Calculations on the etch step H2O2(g) → H2O (near the surface, with no covalent bond to it) + O (on the site's own Si and its neighbour Si), with the surface's Si-Si (the named bond) parted (the first reaction of H2O2 near the Si-Si dimer bond of (*Si)2(*SiH)Si(OH)) on (2×1)-reconstructed Si(100) carrying one H on every dimer atom (surface unit cell of 1.18 nm²) with RPBE//r2SCAN+rVV10 (remark: not checked against measurements) yield an adsorption energy before reaction (negative if bound) of 0.01 eV and a reaction energy (from the separated reactants to the product) of -4.79 eV.
With HSE06-D3(BJ)//r2SCAN+rVV10, we obtain for the etch step (*O)3Si(SH) + HCl(g) → (*O)3SiCl + H2S(g) (HCl replacing SH) on SiO2(101) surface in the α-cristobalite phase with a silanol number of 4.9 OH/nm² (single silanols) (1.63 nm² supercell) (remark: not checked against measurements) an adsorption energy before reaction (negative if bound) of -0.37 eV, a reaction energy (from the separated reactants to the separated products) of -0.23 eV, a reaction energy (from the separated reactants to the adsorbed products, before desorption) of -0.70 eV and a desorption energy of the gaseous product of 0.47 eV.